formula, system, functional, remark, specific resistance added to the clean boundary's [fΩ m²], specific resistance [fΩ m²], mean electron reflection probability [%], Landauer conductance per area [×10¹⁵ S/m²]
"Mg in the Σ = 5 (310) symmetric tilt boundary of fcc Ir, tilt axis [001]", "substitutional at Ir site, 1.07 solute atoms/nm²", r2SCAN + Landauer transport, this method missed its lab check on pure metals' clean boundaries; may not be converged, -0.021, 0.768, 61.1, 0.7954
Mg at the (10-13)[1-210] symmetric tilt grain boundary in hcp Ru, "substituting for Ru, 1.5 solute atoms per nm²", PBEsol + Landauer transport, the same calculation in r2SCAN missed its lab check on pure metals' clean boundaries; may not be converged, 0.116, 0.436, 43.3, 0.9929
O at the Σ5 symmetric tilt GB in bcc W with boundary plane (310) and tilt axis [001], "interstitial segregant, 1.26 atoms/nm² of boundary", LAK + Landauer transport, the same calculation in r2SCAN missed its lab check on pure metals' clean boundaries; may not be converged, 0.28, 1.56, 54.4, 0.3488
nitrogen at the Σ13 (510) symmetric tilt boundary about the [001] axis in fcc copper, "interstitial segregant, 3.07 atoms/nm² of boundary", PBEsol + Landauer transport, the same calculation in r2SCAN missed its lab check on pure metals' clean boundaries; may not be converged, 0.399, 0.510, 36.7, 0.7179
Cl substituting for Al at the Σ3 (112)[1-10] symmetric tilt grain boundary in L12 Al3Sc, 0.61 solute atoms per nm², PBEsol + Landauer transport, the same calculation in r2SCAN missed its lab check on pure metals' clean boundaries; may not be converged, 0.1, 1.83, 50.9, 0.2773
W substituting for Ru at the Σ3 (111)[1-10] symmetric tilt grain boundary in CsCl-type RuAl, 3.24 solute atoms per nm², PBEsol + Landauer transport, the same calculation in r2SCAN missed its lab check on pure metals' clean boundaries; may not be converged, 0.57, 2.07, 74.2, 0.3579
Ru at the Σ3 (112)[1-10] symmetric tilt grain boundary in fcc Rh, "substituting for Rh, 2.83 solute atoms per nm²", PBEsol + Landauer transport, the same calculation in r2SCAN missed its lab check on pure metals' clean boundaries; the solute hardly binds there; the solute's site lies off the boundary plane; may not be converged, 0.027, 0.412, 48.7, 1.181